DFT results

With r2SCAN+rVV10, we obtain for BaPb2Cl6 [P-62m] a volume of 26.5 Å³/atom.
With DFT (r2SCAN), we obtain for BaV3S6 [P-1] a volume of 23.2 Å³/atom.